Computed values

Formula & Space group & Method & E_f [eV/atom] \\
\hline
monoclinic Tl₂Tm₂PaS₆ & C2/m, no. 12 & r2SCAN+rVV10 & -1.75 \\
monoclinic Sr₄RhPd & C2/c, no. 15 & r2SCAN meta-GGA & -0.33 \\
FeNi2Pd8 & C2/m & r2SCAN meta-GGA & -0.06 \\
monoclinic KPb₂MoF₈ & P2/m, no. 10 & r2SCAN+U & -2.71 \\
tetragonal Y₂NiPd₃Ga₄ & P4̄m2, no. 115 & r2SCAN meta-GGA & -0.76 \\
La8In & C2/m & r2SCAN meta-GGA & -0.14 \\
monoclinic BaGa₂I₈ & C2/m, no. 12 & r2SCAN+rVV10 & -0.94 \\
orthorhombic Fe₃Rh₅ & Cmmm, no. 65 & r2SCAN meta-GGA & -0.12 \\
rhombohedral Fe₃Co₄ & R3̄m, no. 166 & r2SCAN meta-GGA & -0.10 \\
BaMgAg & P-62m & r2SCAN meta-GGA & -0.19 \\
InGaSb2 & I-42d & r2SCAN+rVV10 & -0.20 \\
Ni4AlGe & Pmc21 & r2SCAN meta-GGA & -0.39 \\
triclinic Ba₄MgAu & P1̄, no. 2 & r2SCAN meta-GGA & -0.27 \\
orthorhombic AgMgCo₂F₈ & Amm2, no. 38 & r2SCAN+U & -2.44 \\
tetragonal NH₄InI₄ & I4₁/a, no. 88 & r2SCAN+rVV10 & -0.54 \\
HfNiPt2 & P4/mmm & r2SCAN meta-GGA & -0.96 \\
orthorhombic LaSiP & Cmcm, no. 63 & r2SCAN meta-GGA & -1.12 \\
La3Rh4Ge4 & Immm & r2SCAN meta-GGA & -0.99 \\
TbDyCu2O4 & P-3m1 & r2SCAN meta-GGA & -2.60 \\
hexagonal Fe₂(HPO₃)₃ & P6₃/m, no. 176 & r2SCAN+U & -1.78 \\
tetragonal SrPdIn₂Sn & I4mm, no. 107 & r2SCAN meta-GGA & -0.63 \\
tetragonal Ba₅Mg₃ & P4/mmm, no. 123 & r2SCAN meta-GGA & -0.05 \\
monoclinic Ba₂PuO₅ & C2/c, no. 15 & r2SCAN+U & -3.04 \\
hexagonal CaMgPd & P6̄2m, no. 189 & r2SCAN meta-GGA & -0.59 \\
KNaCa2Bi2 & P4mm & r2SCAN+rVV10 & -0.78 \\
monoclinic Ce₃TcI₃ & P2₁/m, no. 11 & r2SCAN+rVV10 & -1.05 \\
orthorhombic CaMg₁₄Ga & Amm2, no. 38 & r2SCAN meta-GGA & -0.02 \\
Tl3AmS3 & P21/m & r2SCAN+rVV10 & -1.00 \\
orthorhombic AuSc₇S₅ & Cmcm, no. 63 & r2SCAN meta-GGA & -1.79 \\
tetragonal Pd₁₂Ag₃Au & P4/mmm, no. 123 & r2SCAN meta-GGA & -0.04 \\
trigonal K₃GdNb₂O₈ & P3̄m1, no. 164 & r2SCAN meta-GGA & -2.81 \\
monoclinic Rb₂Ce₂HfS₆ & C2/m, no. 12 & r2SCAN+rVV10 & -2.03 \\